1. MgInZrN3 (P2/c): r²SCAN ΔH_f -1.04 eV/atom